Simulation summary

Compound & Case & Method & Remark & Common logarithm of the net per-site reaction rate in s⁻¹ at 250 °C, competition from other reactions ignored & Common logarithm of the net per-site reaction rate in s⁻¹ at 400 °C, competition from other reactions ignored & Common logarithm of the net per-site reaction rate in s⁻¹ at 550 °C, competition from other reactions ignored \\
\hline
amorphous SiO2 with a methylated surface, used as a model of SiOCH, having 2.8 Si-CH3 and 1.4 OH per square nanometer & reaction [C4H9O3P]H* + MoO2Cl2 → [C4H9O3P]MoO2Cl* + HCl at a full inhibitor layer of butylphosphonic acid (bound by BuPO3H2 + OH* → PC4H10O3* + H2O; 0.7 per nm²), 1.45 nm² slab cell, gas phase at 10 Pa & transition-state theory on optB88-vdW//r2SCAN+rVV10 & not checked against measurements; from a constrained structure, not a true saddle; one patch of a glass that a learned potential made; the constraint may raise the top; the slab may have a lower form; with estimated vibrations & 3.1 & 2.4 & 2.0 \\